Computed values

Calculations on ScZnGaSi [Pmmm, no. 47] (with the lattice vectors of ScZnGaAl) with DFT-LDA yield a mean density of states in a window of roughly ±0.2 eV centred on E_F of 0.414 states/eV per atom. Calculations on Rb2Cs2HgP2 [R-3m, no. 166] with PET-MAD-S 1.6+D3(BJ) (machine-learned potential) yield a formation energy of -0.47 eV/atom.